Relaxed structures from a DFT study of the reaction O-Ge(OEt)3* + H2O → O-Ge(OH)(OEt)2* + EtOH (co-reactant's ligand exchange; following O-H* + Ge(OEt)4 → O-Ge(OEt)3* + EtOH; the grafted Ge is bonded to one O of the surface) on α-cristobalite SiO2(101) with 4.9 single silanols per nm²

They can include metastable forms, forms that only their symmetry keeps from distorting, and reference structures, such as a clean host or a free molecule. Many lattices were held, and may come from another functional. Learned potentials proposed many of the starting structures, and made any amorphous part.

A slab (6 C, 1 Ge, 30 H, 67 O and 32 Si atoms), relaxed in r2SCAN+rVV10 with the first 40 atoms held:
136
Lattice="12.8567 0 0 -2.0524 12.6918 0 0 0 25" pbc="T T F"
H 7.08 2.814 6
H 3.353 5.987 6
H -0.375 9.16 6
H 8.755 12.333 6
H 1.73 0.184 6.474
H 10.859 3.357 6.474
H 7.132 6.53 6.474
H 3.405 9.703 6.474
O 5.86 1.102 7.332
O 2.133 4.275 7.332
O 11.262 7.448 7.332
O 7.535 10.621 7.332
Si 6.589 2.542 7.355
Si 2.862 5.715 7.355
Si -0.866 8.888 7.355
Si 8.264 12.061 7.355
Si 2.254 0.295 7.843
O 9.267 0.518 7.774
Si 11.383 3.467 7.843
O 5.539 3.691 7.774
Si 7.656 6.64 7.843
O 1.812 6.864 7.774
Si 3.929 9.813 7.843
O 10.941 10.037 7.774
O 0 2.816 7.898
O 9.129 5.989 7.898
O 5.402 9.162 7.898
O 1.675 12.335 7.898
Si 5.232 0.017 8.345
O 2.383 1.84 8.29
Si 1.505 3.19 8.345
O 11.512 5.013 8.29
Si 10.634 6.363 8.345
O 7.785 8.186 8.29
Si 6.907 9.536 8.345
O 4.058 11.358 8.29
O 7.806 2.577 8.414
O 4.078 5.75 8.414
O 0.351 8.923 8.414
O 9.481 12.096 8.414
Si 5.378 4.89 8.847
Si 10.775 11.237 8.849
Si 9.109 1.721 8.85
O 10.409 2.678 8.865
O 6.679 5.849 8.866
Si 1.653 8.067 8.86
O 2.956 9.021 8.865
O -0.773 12.187 8.868
O 5.238 0.649 9.829
O 1.541 3.832 9.823
O 10.681 7.013 9.818
O 6.904 10.174 9.831
O 5.191 4.27 10.327
O 10.511 10.659 10.333
O 8.943 1.153 10.354
O 1.482 7.518 10.374
O 0.134 2.13 11.238
O 9.21 5.34 11.196
Si 10.002 6.753 11.25
Si 4.591 0.405 11.287
Si 0.889 3.564 11.269
O 5.465 8.544 11.297
Si 6.268 9.951 11.296
O 1.778 11.668 11.279
O 3.573 1.611 11.635
O -0.153 4.756 11.6
O 8.977 7.952 11.584
O 5.276 11.169 11.667
Si 5.684 4.504 11.85
Si 11.064 10.826 11.845
Si 9.445 1.379 11.878
Si 1.941 7.706 11.92
O -0.323 10.177 11.932
O 10.909 0.756 12.135
O 7.163 3.903 12.105
O 5.802 6.079 12.164
O 3.415 7.096 12.178
O 9.566 2.947 12.252
Si 8.703 4.307 12.342
O -1.646 12.383 12.251
O 5.782 0.468 12.385
Si 12.468 1.089 12.374
O 2.045 3.607 12.398
O 11.152 6.749 12.388
Si 4.974 7.446 12.388
O 2.032 9.258 12.367
O 7.459 9.956 12.392
Si 1.167 10.631 12.375
Si -0.382 5.884 12.741
Si 8.762 9.067 12.74
O 8.387 0.628 12.839
Si 3.365 2.745 12.778
O 4.652 3.735 12.829
O 0.886 6.882 12.838
O 10.05 10.041 12.839
Si 5.058 12.327 12.776
O -0.142 1.765 13.838
O 8.917 5.015 13.802
O 1.161 11.376 13.798
O 5.244 7.993 13.893
H 9.827 4.979 14.136
H 6.173 8.117 14.142
O 8.412 8.318 14.148
H 0.764 1.698 14.178
O 3.027 2.098 14.222
O -0.736 5.159 14.16
H 8.722 7.408 14.24
O 4.851 11.659 14.233
H 6.632 2.568 14.287
H -0.369 4.277 14.302
H 3.659 1.47 14.624
H 1.628 11.055 14.601
H 3.678 9.199 15.034
H 1.213 8.727 15.16
C 6.895 2.467 15.342
H 7.715 1.747 15.431
O 5.083 0.836 15.619
H 7.267 3.435 15.692
H 6.274 9.958 15.715
Ge 3.951 12.029 15.695
C 3.102 9.425 15.935
O 2.685 10.82 15.906
H 6.81 12.391 15.896
H 2.156 7.51 16.021
C 1.867 8.565 16.02
C 5.693 2.041 16.15
H 4.903 2.795 16.101
H 7.866 10.205 16.433
C 6.794 10.352 16.592
H 3.749 9.275 16.806
C 6.485 11.819 16.774
H 1.303 8.775 16.932
O 5.082 12.046 17.027
H 5.952 1.876 17.2
H 6.49 9.779 17.471
H 6.999 12.226 17.65

A slab (6 C, 1 Ge, 30 H, 67 O and 32 Si atoms), relaxed in r2SCAN+rVV10 with the first 40 atoms held:
136
Lattice="12.8567 0 0 -2.0524 12.6918 0 0 0 25" pbc="T T F"
H 7.08 2.814 6
H 3.353 5.987 6
H -0.375 9.16 6
H 8.755 12.333 6
H 1.73 0.184 6.474
H 10.859 3.357 6.474
H 7.132 6.53 6.474
H 3.405 9.703 6.474
O 5.86 1.102 7.332
O 2.133 4.275 7.332
O 11.262 7.448 7.332
O 7.535 10.621 7.332
Si 6.589 2.542 7.355
Si 2.862 5.715 7.355
Si -0.866 8.888 7.355
Si 8.264 12.061 7.355
Si 2.254 0.295 7.843
O 9.267 0.518 7.774
Si 11.383 3.467 7.843
O 5.539 3.691 7.774
Si 7.656 6.64 7.843
O 1.812 6.864 7.774
Si 3.929 9.813 7.843
O 10.941 10.037 7.774
O 0 2.816 7.898
O 9.129 5.989 7.898
O 5.402 9.162 7.898
O 1.675 12.335 7.898
Si 5.232 0.017 8.345
O 2.383 1.84 8.29
Si 1.505 3.19 8.345
O 11.512 5.013 8.29
Si 10.634 6.363 8.345
O 7.785 8.186 8.29
Si 6.907 9.536 8.345
O 4.058 11.358 8.29
O 7.806 2.577 8.414
O 4.078 5.75 8.414
O 0.351 8.923 8.414
O 9.481 12.096 8.414
Si 10.773 11.237 8.846
Si 9.111 1.721 8.85
O 10.409 2.681 8.863
Si 5.378 4.891 8.853
O 6.68 5.848 8.865
Si 1.652 8.066 8.854
O 2.954 9.022 8.867
O -0.772 12.184 8.869
O 5.243 0.619 9.85
O 1.533 3.846 9.814
O 10.68 7.014 9.818
O 6.918 10.165 9.831
O 5.192 4.3 10.347
O 10.491 10.658 10.326
O 8.961 1.152 10.352
O 1.467 7.496 10.356
O 0.164 2.11 11.226
O 9.196 5.342 11.188
Si 9.996 6.749 11.247
Si 4.623 0.379 11.324
Si 0.887 3.56 11.257
O 5.47 8.531 11.291
Si 6.275 9.939 11.292
O 1.764 11.662 11.313
O -0.176 4.727 11.604
O 8.976 7.949 11.586
O 5.289 11.163 11.643
O 3.617 1.595 11.679
Si 11.043 10.815 11.834
Si 9.453 1.39 11.878
Si 5.683 4.519 11.877
Si 1.932 7.675 11.897
O -0.348 10.145 11.904
O 10.92 0.771 12.147
O 7.158 3.907 12.118
O 3.407 7.074 12.145
O 9.575 2.961 12.241
O 5.8 6.089 12.227
Si 8.7 4.311 12.342
O 2.02 9.232 12.333
Si 1.139 10.584 12.345
O -1.643 12.368 12.251
O 5.785 0.368 12.449
Si 12.484 1.086 12.372
O 2.061 3.624 12.362
O 11.147 6.737 12.386
Si 4.955 7.456 12.395
O 7.456 9.937 12.397
Si -0.394 5.865 12.737
O 8.384 0.654 12.825
Si 3.364 2.758 12.784
O 0.882 6.854 12.82
Si 8.758 9.054 12.752
O 10.041 10.038 12.841
Si 5.114 12.281 12.811
O 4.649 3.745 12.851
O -0.096 1.764 13.831
O 8.917 5.027 13.797
O 1.075 11.248 13.817
O 5.141 8.061 13.892
H 0.837 1.79 14.105
H 9.823 4.984 14.139
O 2.946 2.144 14.223
O -0.739 5.155 14.165
H 8.678 7.374 14.224
H 6.05 8.244 14.171
O 8.436 8.308 14.163
H -0.375 4.274 14.312
O 5.113 11.656 14.291
H 4.515 10.944 14.582
H 3.532 1.477 14.655
H 2.628 7.656 14.8
H -1.315 11.545 14.86
H 6.542 1.825 14.971
O 4.424 0.289 15.437
Ge 1.811 11.308 15.391
O 3.177 10.221 15.531
H 1.198 8.33 15.62
H 5.289 2.777 15.792
C 2.224 7.975 15.761
C 6.036 1.991 15.925
C -1.6 11.43 15.908
H 10.965 10.391 16.075
H 10.387 12.069 16.088
C 5.402 0.713 16.418
H 2.185 7.104 16.422
C 3.098 9.041 16.371
H 4.13 8.696 16.46
H 4.103 12.62 16.532
H 6.776 2.34 16.65
H 1.885 0.177 16.655
O 0.678 10.953 16.672
C -0.466 11.825 16.825
H 4.893 0.863 17.378
H 2.737 9.336 17.361
H -0.756 11.732 17.876

A slab (6 C, 1 Ge, 30 H, 67 O and 32 Si atoms), relaxed in r2SCAN+rVV10 with the first 40 atoms held:
136
Lattice="12.8567 0 0 -2.0524 12.6918 0 0 0 25" pbc="T T F"
H 7.08 2.814 6
H 3.353 5.987 6
H -0.375 9.16 6
H 8.755 12.333 6
H 1.73 0.184 6.474
H 10.859 3.357 6.474
H 7.132 6.53 6.474
H 3.405 9.703 6.474
O 5.86 1.102 7.332
O 2.133 4.275 7.332
O 11.262 7.448 7.332
O 7.535 10.621 7.332
Si 6.589 2.542 7.355
Si 2.862 5.715 7.355
Si -0.866 8.888 7.355
Si 8.264 12.061 7.355
Si 2.254 0.294 7.843
O 9.266 0.518 7.774
Si 11.383 3.467 7.843
O 5.539 3.691 7.774
Si 7.656 6.64 7.843
O 1.812 6.864 7.774
Si 3.929 9.813 7.843
O 10.942 10.037 7.774
O 0 2.816 7.898
O 9.129 5.989 7.898
O 5.402 9.162 7.898
O 1.675 12.335 7.898
Si 5.232 0.017 8.345
O 2.383 1.84 8.29
Si 1.505 3.19 8.345
O 11.512 5.013 8.29
Si 10.634 6.363 8.345
O 7.785 8.186 8.29
Si 6.907 9.536 8.345
O 4.058 11.358 8.29
O 7.806 2.577 8.414
O 4.078 5.75 8.414
O 0.351 8.923 8.414
O 9.48 12.096 8.414
Si 10.771 11.238 8.846
Si 9.11 1.72 8.852
O 10.409 2.679 8.864
Si 5.379 4.89 8.852
O 6.68 5.848 8.866
Si 1.652 8.067 8.857
O 2.955 9.022 8.868
O -0.773 12.183 8.871
O 5.25 0.628 9.846
O 1.535 3.84 9.817
O 10.682 7.011 9.82
O 6.922 10.177 9.826
O 5.193 4.291 10.342
O 10.48 10.66 10.324
O 8.952 1.149 10.353
O 1.472 7.513 10.369
O 0.154 2.111 11.229
O 9.22 5.327 11.199
Si 4.623 0.372 11.313
Si 0.891 3.555 11.261
Si 10.009 6.74 11.253
O 5.494 8.516 11.263
Si 6.282 9.933 11.284
O 1.773 11.65 11.274
O -0.16 4.733 11.611
O 8.984 7.935 11.597
O 3.612 1.581 11.679
O 5.279 11.139 11.651
Si 11.043 10.813 11.828
Si 9.444 1.369 11.882
Si 5.689 4.507 11.87
Si 1.941 7.688 11.912
O -0.348 10.143 11.878
O 10.914 0.751 12.139
O 7.166 3.901 12.111
O 5.803 6.077 12.218
O 3.421 7.096 12.152
O 9.57 2.938 12.256
Si 8.708 4.297 12.348
Si 1.133 10.598 12.325
O -1.644 12.364 12.253
O 5.779 0.357 12.443
Si 12.475 1.078 12.369
O 2.064 3.608 12.368
O 11.164 6.741 12.388
Si 4.978 7.455 12.379
O 2.013 9.243 12.365
O 7.467 9.937 12.386
Si -0.378 5.869 12.746
O 8.381 0.622 12.829
Si 3.371 2.746 12.786
O 4.657 3.731 12.843
O 0.899 6.858 12.838
Si 8.764 9.051 12.751
O 10.052 10.031 12.844
Si 5.1 12.262 12.815
O -0.121 1.752 13.832
O 8.919 5.011 13.805
O 1.051 11.315 13.769
O 5.197 8.072 13.865
H 0.808 1.773 14.118
H 9.823 4.967 14.15
H 6.11 8.238 14.141
O 2.968 2.14 14.23
O -0.729 5.16 14.173
H 8.688 7.39 14.246
O 8.424 8.316 14.164
H -0.358 4.283 14.327
O 5.067 11.637 14.297
H 4.453 10.935 14.571
H 3.556 1.486 14.676
H 6.517 1.793 15.079
H -1.144 11.244 15.192
H 3.485 8.228 15.378
Ge 1.711 11.322 15.381
O 4.387 0.272 15.507
H 1.748 8.56 15.501
O 3.049 10.206 15.567
C 2.735 8.822 15.9
C 6.025 1.928 16.045
H 5.285 2.727 15.953
H 1.636 0.774 16.149
C -0.898 11.36 16.254
H -0.055 0.425 16.523
C 5.381 0.641 16.496
O 0.445 10.889 16.506
H 4.07 12.532 16.571
C 0.974 0.101 16.702
H 6.779 2.241 16.773
H -1.547 10.686 16.821
C 2.79 8.615 17.394
H 4.881 0.759 17.464
H 2.606 7.562 17.628
H 1.196 0.202 17.767
H 3.776 8.885 17.781
H 2.031 9.216 17.899

A slab (6 C, 1 Ge, 30 H, 67 O and 32 Si atoms), relaxed in r2SCAN+rVV10 with the first 40 atoms held:
136
Lattice="12.8567 0 0 -2.0524 12.6918 0 0 0 27.5" pbc="T T F"
H 7.08 2.814 6
H 3.353 5.987 6
H -0.375 9.16 6
H 8.755 12.333 6
H 1.73 0.184 6.474
H 10.859 3.357 6.474
H 7.132 6.53 6.474
H 3.405 9.703 6.474
O 5.86 1.102 7.332
O 2.133 4.275 7.332
O 11.262 7.448 7.332
O 7.535 10.621 7.332
Si 6.589 2.542 7.355
Si 2.862 5.715 7.355
Si -0.866 8.888 7.355
Si 8.264 12.061 7.355
Si 2.254 0.295 7.843
O 9.267 0.518 7.773
Si 11.383 3.467 7.843
O 5.539 3.691 7.773
Si 7.656 6.64 7.843
O 1.812 6.864 7.773
Si 3.929 9.813 7.843
O 10.941 10.037 7.773
O 0 2.816 7.898
O 9.129 5.989 7.898
O 5.402 9.162 7.898
O 1.675 12.335 7.898
Si 5.232 0.017 8.345
O 2.383 1.84 8.29
Si 1.505 3.19 8.345
O 11.512 5.013 8.29
Si 10.634 6.363 8.345
O 7.785 8.186 8.29
Si 6.907 9.536 8.345
O 4.058 11.358 8.29
O 7.806 2.577 8.414
O 4.078 5.75 8.414
O 0.351 8.923 8.414
O 9.481 12.096 8.414
Si 5.378 4.89 8.848
Si 10.774 11.237 8.849
Si 9.109 1.721 8.85
O 10.408 2.679 8.865
O 6.679 5.849 8.867
Si 1.653 8.067 8.859
O 2.956 9.021 8.866
O -0.774 12.187 8.869
O 5.242 0.65 9.829
O 1.541 3.83 9.824
O 10.682 7.011 9.82
O 6.905 10.174 9.831
O 5.189 4.271 10.328
O 10.509 10.657 10.331
O 8.944 1.15 10.354
O 1.482 7.517 10.373
O 0.134 2.129 11.242
O 9.214 5.336 11.2
Si 4.595 0.401 11.286
Si 0.891 3.562 11.271
Si 10.005 6.749 11.253
O 5.474 8.536 11.297
Si 6.273 9.945 11.297
O 1.781 11.665 11.272
O 3.576 1.606 11.636
O -0.148 4.754 11.607
O 8.98 7.947 11.589
O 5.277 11.158 11.673
Si 11.067 10.823 11.841
Si 9.447 1.374 11.878
Si 5.685 4.5 11.85
Si 1.944 7.704 11.918
O -0.32 10.173 11.924
O 10.91 0.75 12.136
O 7.164 3.897 12.1
O 5.804 6.073 12.172
O 3.417 7.093 12.173
O -1.643 12.379 12.246
O 9.567 2.942 12.254
Si 8.704 4.301 12.343
O 5.783 0.46 12.386
Si 12.469 1.084 12.375
O 2.049 3.602 12.399
O 11.155 6.746 12.391
Si 4.977 7.441 12.388
O 2.036 9.256 12.364
O 7.465 9.954 12.393
Si 1.169 10.628 12.367
Si -0.378 5.884 12.746
Si 8.767 9.066 12.743
O 8.388 0.622 12.838
Si 3.368 2.74 12.78
O 4.655 3.729 12.831
O 0.89 6.883 12.84
O 10.056 10.038 12.839
Si 5.06 12.32 12.779
O -0.141 1.751 13.843
O 8.912 5.006 13.805
O 1.161 11.375 13.79
O 5.24 7.993 13.893
H 9.82 4.969 14.141
H 6.167 8.119 14.144
H 0.766 1.686 14.18
O 3.031 2.092 14.223
O -0.729 5.166 14.169
H 8.726 7.412 14.248
O 8.417 8.322 14.154
O 4.855 11.658 14.239
H 6.64 2.566 14.298
H -0.354 4.288 14.317
H 3.663 1.463 14.625
H 1.629 11.052 14.592
H 3.677 9.184 15.053
H 1.211 8.723 15.168
H 7.715 1.739 15.444
C 6.897 2.462 15.354
O 5.082 0.832 15.624
H 7.27 3.427 15.708
H 6.266 9.948 15.727
Ge 3.951 12.025 15.7
C 3.097 9.422 15.948
O 2.684 10.817 15.902
H 6.812 12.378 15.908
C 1.858 8.568 16.035
H 4.901 2.792 16.101
H 2.142 7.512 16.051
C 5.69 2.037 16.155
H 7.854 10.187 16.457
C 6.782 10.341 16.608
H 3.739 9.279 16.825
C 6.481 11.81 16.786
H 1.289 8.792 16.94
O 5.078 12.043 17.035
H 5.944 1.874 17.207
H 6.468 9.77 17.486
H 6.994 12.215 17.663

A slab (6 C, 1 Ge, 32 H, 68 O and 32 Si atoms), relaxed in r2SCAN+rVV10 with the first 40 atoms held:
139
Lattice="12.8567 0 0 -2.0524 12.6918 0 0 0 27.5" pbc="T T F"
H 7.08 2.814 6
H 3.353 5.987 6
H -0.375 9.16 6
H 8.755 12.333 6
H 1.73 0.184 6.474
H 10.859 3.357 6.474
H 7.132 6.53 6.474
H 3.405 9.703 6.474
O 5.86 1.102 7.332
O 2.133 4.275 7.332
O 11.262 7.448 7.332
O 7.535 10.621 7.332
Si 6.589 2.542 7.355
Si 2.862 5.715 7.355
Si -0.866 8.888 7.355
Si 8.264 12.061 7.355
Si 2.254 0.294 7.843
O 9.266 0.518 7.774
Si 11.383 3.467 7.843
O 5.539 3.691 7.774
Si 7.656 6.64 7.843
O 1.812 6.864 7.774
Si 3.929 9.813 7.843
O 10.942 10.037 7.774
O 0 2.816 7.898
O 9.129 5.989 7.898
O 5.402 9.162 7.898
O 1.675 12.335 7.898
Si 5.232 0.017 8.345
O 2.383 1.84 8.29
Si 1.505 3.19 8.345
O 11.512 5.013 8.29
Si 10.634 6.363 8.345
O 7.785 8.186 8.29
Si 6.907 9.536 8.345
O 4.058 11.358 8.29
O 7.806 2.577 8.414
O 4.078 5.75 8.414
O 0.351 8.923 8.414
O 9.48 12.096 8.414
Si 9.11 1.722 8.848
Si 1.641 8.065 8.847
Si 10.777 11.237 8.848
O 10.41 2.679 8.865
Si 5.378 4.895 8.859
O 6.681 5.849 8.866
O 2.956 9.009 8.871
O -0.772 12.188 8.867
O 5.269 0.618 9.843
O 1.565 3.828 9.826
O 10.675 7.014 9.819
O 6.93 10.127 9.849
O 8.948 1.153 10.35
O 1.347 7.495 10.329
O 10.538 10.657 10.333
O 5.203 4.351 10.374
O 0.194 2.073 11.199
O 9.24 5.315 11.199
Si 4.656 0.335 11.309
Si 0.931 3.513 11.271
Si 10.032 6.726 11.263
Si 6.329 9.893 11.328
O 1.859 11.59 11.3
O 5.504 8.497 11.354
O -0.133 4.673 11.632
O 9.007 7.908 11.647
O 3.62 1.524 11.66
O 5.342 11.124 11.676
Si 1.915 7.607 11.834
Si -1.738 10.807 11.836
Si 9.484 1.372 11.862
Si 5.685 4.518 11.914
O 3.39 6.953 11.851
O -0.271 10.145 11.908
O 10.951 0.742 12.081
O 7.175 3.929 12.124
Si 12.508 1.059 12.347
O 9.585 2.936 12.255
O 2.085 9.143 12.325
O -1.589 12.36 12.259
O 5.84 0.391 12.414
O 2.085 3.528 12.404
Si 8.725 4.298 12.355
O 5.753 6.069 12.384
O 11.204 6.705 12.376
Si 4.852 7.408 12.362
O 7.515 9.898 12.426
Si 1.233 10.529 12.363
O 8.445 0.614 12.832
Si 3.401 2.664 12.791
O 4.675 3.666 12.845
Si -0.357 5.817 12.755
O 0.933 6.792 12.833
Si 8.838 9.042 12.793
O 10.11 10.036 12.836
Si 5.146 12.284 12.785
O -0.131 1.757 13.807
O 8.937 5.004 13.813
O 1.268 11.187 13.834
O 4.778 8.003 13.878
H 4.26 8.807 14.032
H 0.764 1.675 14.171
O 3.074 1.994 14.23
H 9.846 4.989 14.151
O -0.722 5.119 14.183
O 5.041 11.596 14.238
H -0.389 4.224 14.323
H 8.634 7.381 14.268
O 8.658 8.346 14.251
H 6.349 2.419 14.39
H 1.797 10.745 14.531
H 3.636 1.268 14.559
H 7.564 1.584 15.373
C 6.692 2.245 15.412
H 5.836 8.259 15.422
H 2.523 7.676 15.59
O 3.095 10.268 15.575
O 5.058 0.43 15.69
H 7.196 8.816 15.749
Ge 4.093 11.728 15.697
H 7.022 3.202 15.827
H 1.051 8.618 15.902
O 6.317 8.704 16.135
H 6.855 11.553 16.078
C 5.589 1.658 16.262
H 4.734 2.336 16.313
C 2 8.285 16.331
C 2.845 9.459 16.756
C 6.502 11.659 17.109
O 5.064 11.823 17.133
H 8.999 1.078 17.235
H 1.779 7.653 17.196
H 3.808 9.138 17.164
H 5.936 1.458 17.28
H 2.329 10.069 17.507
H 6.723 10.726 17.631
H 10.274 0.011 17.842
C 9.192 0.155 17.787
H 8.807 0.273 18.803

A slab (6 C, 1 Ge, 32 H, 68 O and 32 Si atoms), relaxed in r2SCAN+rVV10 with the first 40 atoms held:
139
Lattice="12.8567 0 0 -2.0524 12.6918 0 0 0 27.5" pbc="T T F"
H 7.08 2.814 6
H 3.353 5.987 6
H -0.375 9.16 6
H 8.755 12.333 6
H 1.73 0.184 6.474
H 10.859 3.357 6.474
H 7.132 6.53 6.474
H 3.405 9.703 6.474
O 5.86 1.102 7.332
O 2.133 4.275 7.332
O 11.262 7.448 7.332
O 7.535 10.621 7.332
Si 6.589 2.542 7.355
Si 2.862 5.715 7.355
Si -0.866 8.888 7.355
Si 8.264 12.061 7.355
Si 2.254 0.294 7.843
O 9.266 0.518 7.774
Si 11.383 3.467 7.843
O 5.539 3.691 7.774
Si 7.656 6.64 7.843
O 1.812 6.864 7.774
Si 3.929 9.813 7.843
O 10.942 10.037 7.774
O 0 2.816 7.898
O 9.129 5.989 7.898
O 5.402 9.162 7.898
O 1.675 12.335 7.898
Si 5.232 0.017 8.345
O 2.383 1.84 8.29
Si 1.505 3.19 8.345
O 11.512 5.013 8.29
Si 10.634 6.363 8.345
O 7.785 8.186 8.29
Si 6.907 9.536 8.345
O 4.058 11.358 8.29
O 7.806 2.577 8.414
O 4.078 5.75 8.414
O 0.351 8.923 8.414
O 9.48 12.096 8.414
Si 9.109 1.723 8.85
Si 1.643 8.064 8.848
O 10.41 2.678 8.865
Si 5.377 4.892 8.859
O 6.68 5.849 8.866
O 2.956 9.01 8.871
Si 10.779 11.239 8.851
O -0.772 12.191 8.867
O 5.28 0.624 9.84
O 1.561 3.846 9.816
O 10.669 7.016 9.82
O 6.916 10.119 9.853
O 1.355 7.486 10.325
O 8.941 1.159 10.353
O 5.191 4.324 10.363
O 10.56 10.678 10.35
O 0.182 2.087 11.166
O 9.212 5.331 11.196
Si 4.662 0.342 11.304
Si 0.914 3.531 11.252
Si 10.019 6.733 11.261
Si 6.308 9.913 11.333
O 1.853 11.604 11.283
O 5.525 8.502 11.424
O 3.613 1.528 11.639
O -0.157 4.684 11.614
O 9.004 7.931 11.642
O 5.324 11.145 11.665
Si 1.916 7.614 11.834
Si 9.459 1.385 11.871
Si 5.673 4.501 11.903
O 3.387 6.955 11.872
Si -1.733 10.843 11.86
O -0.267 10.2 11.984
O 10.934 0.767 12.093
O 7.161 3.908 12.115
Si 12.49 1.102 12.336
O 9.571 2.95 12.258
O 5.759 6.055 12.338
O 2.07 9.153 12.302
O -1.615 12.396 12.297
O 5.828 0.399 12.426
O 2.072 3.549 12.379
Si 8.701 4.307 12.351
O 11.184 6.71 12.381
Si 4.85 7.392 12.4
O 7.516 9.958 12.419
Si 1.263 10.56 12.384
Si -0.369 5.824 12.746
O 8.434 0.612 12.843
Si 3.38 2.672 12.76
O 4.654 3.665 12.845
O 0.918 6.8 12.819
Si 8.826 9.077 12.766
O 10.108 10.054 12.847
Si 5.127 12.282 12.808
O -0.142 1.852 13.771
O 8.912 5.031 13.802
O 1.403 11.22 13.849
O 4.652 7.936 13.906
H 0.762 1.804 14.121
O 3.007 1.969 14.185
H 9.813 4.985 14.156
O -0.717 5.111 14.17
O 8.566 8.388 14.229
H 3.374 1.09 14.349
H -0.429 4.194 14.267
H 8.631 7.424 14.271
O 4.95 11.607 14.251
H 8.434 12.06 14.288
H 5.33 8.419 14.443
H 1.946 10.675 14.487
H 3.351 9.011 14.654
H 7.116 9.172 15.217
O 2.933 9.628 15.284
C 8.48 11.737 15.336
H 1.937 7.082 15.427
H 8.674 10.657 15.353
O 6.196 9.352 15.487
H 5.413 0.389 15.603
H 10.545 12.239 15.603
H 0.637 8.258 15.671
Ge 5.805 11.067 15.689
O 7.235 12.034 15.988
H 11.474 0.839 16.059
C 1.529 7.817 16.126
C 9.582 12.452 16.078
C 2.554 8.882 16.449
C 5.168 0.283 16.663
H 2.309 12.243 16.755
H 3.453 8.446 16.899
H 4.81 1.248 17.034
H 1.226 7.287 17.034
O 4.776 11.216 17.082
H 9.621 12.115 17.116
H 2.16 9.618 17.154
H 7.198 0.563 17.365
C 4.326 12.53 17.459
H 4.08 12.453 18.522

A slab (6 C, 1 Ge, 32 H, 68 O and 32 Si atoms), relaxed in r2SCAN+rVV10 with the first 40 atoms held:
139
Lattice="12.8567 0 0 -2.0524 12.6918 0 0 0 27.5" pbc="T T F"
H 7.08 2.814 6
H 3.353 5.987 6
H -0.375 9.16 6
H 8.755 12.333 6
H 1.73 0.184 6.474
H 10.859 3.357 6.474
H 7.132 6.53 6.474
H 3.405 9.703 6.474
O 5.86 1.102 7.332
O 2.133 4.275 7.332
O 11.262 7.448 7.332
O 7.535 10.621 7.332
Si 6.589 2.542 7.355
Si 2.862 5.715 7.355
Si -0.866 8.888 7.355
Si 8.264 12.061 7.355
Si 2.254 0.294 7.843
O 9.266 0.518 7.774
Si 11.383 3.467 7.843
O 5.539 3.691 7.774
Si 7.656 6.64 7.843
O 1.812 6.864 7.774
Si 3.929 9.813 7.843
O 10.942 10.037 7.774
O 0 2.816 7.898
O 9.129 5.989 7.898
O 5.402 9.162 7.898
O 1.675 12.335 7.898
Si 5.232 0.017 8.345
O 2.383 1.84 8.29
Si 1.505 3.19 8.345
O 11.512 5.013 8.29
Si 10.634 6.363 8.345
O 7.785 8.186 8.29
Si 6.907 9.536 8.345
O 4.058 11.358 8.29
O 7.806 2.577 8.414
O 4.078 5.75 8.414
O 0.351 8.923 8.414
O 9.48 12.096 8.414
Si 1.643 8.065 8.845
Si 9.11 1.722 8.853
O 10.409 2.679 8.865
Si 5.378 4.893 8.857
O 6.68 5.85 8.866
O 2.955 9.011 8.871
Si 10.783 11.239 8.854
O -0.773 12.196 8.866
O 5.247 0.626 9.838
O 1.552 3.849 9.815
O 10.651 7.023 9.819
O 6.935 10.125 9.844
O 1.352 7.485 10.322
O 8.949 1.162 10.359
O 5.197 4.328 10.362
O 10.605 10.669 10.356
O 0.135 2.133 11.189
Si 0.886 3.567 11.249
O 9.181 5.372 11.217
Si 4.628 0.389 11.308
Si 9.993 6.773 11.266
Si 6.276 9.962 11.307
O 5.437 8.577 11.383
O 1.811 11.653 11.352
O 3.596 1.594 11.628
O -0.173 4.737 11.59
O 5.325 11.239 11.556
O 8.99 7.979 11.651
Si 1.901 7.626 11.832
Si 9.443 1.404 11.884
Si 5.669 4.541 11.9
O 3.37 6.966 11.897
Si -1.74 10.872 11.882
O 10.913 0.785 12.144
O 7.146 3.94 12.148
O -0.277 10.235 12.107
O 9.557 2.976 12.243
O 5.769 6.109 12.29
O 2.078 9.169 12.28
O -1.618 12.436 12.27
O 5.809 0.469 12.408
Si 12.471 1.13 12.357
O 2.04 3.596 12.382
Si 8.691 4.333 12.367
O 11.162 6.749 12.384
Si 4.844 7.431 12.366
O 7.457 9.976 12.418
Si 1.272 10.568 12.438
Si -0.394 5.858 12.738
Si 3.361 2.735 12.753
O 4.628 3.737 12.846
O 0.894 6.835 12.824
Si 8.786 9.124 12.778
O 10.054 10.123 12.845
Si 5.097 12.315 12.754
O 8.395 0.655 12.853
O -0.132 1.854 13.801
O 8.918 5.032 13.825
O 4.827 7.94 13.906
O 1.484 11.155 13.932
H 0.785 1.821 14.119
O 4.915 11.512 14.107
O 2.987 2.037 14.18
H 9.828 5.004 14.157
O -0.744 5.129 14.154
O 8.54 8.458 14.247
H 4.177 8.618 14.248
H -0.435 4.22 14.261
H 8.641 7.5 14.313
H 3.432 1.212 14.408
H 2.177 10.734 14.48
H 7.439 11.496 14.749
H 5.815 8.629 15.038
H 2.336 7.344 15.162
H 11.224 0.456 15.446
H 9.61 1.183 15.397
H 1.156 8.644 15.419
O 3.596 9.707 15.38
H 7.057 9.398 15.59
O 6.107 9.268 15.737
Ge 4.864 10.997 15.784
C 7.561 11.764 15.808
C 10.234 0.447 15.91
H 6.928 1.401 15.877
C 1.938 8.048 15.898
H 5.174 1.647 16.033
H 8.225 11.019 16.275
C 3.025 8.934 16.458
O 6.308 11.767 16.49
C 6.107 1.522 16.59
H 1.478 7.467 16.702
O 3.676 11.814 16.818
H 3.815 8.33 16.925
H 10.335 0.744 16.957
H 6.286 2.44 17.157
H 2.629 9.624 17.209
C 6.026 0.332 17.522
H 6.954 0.225 18.089
H 5.203 0.459 18.235
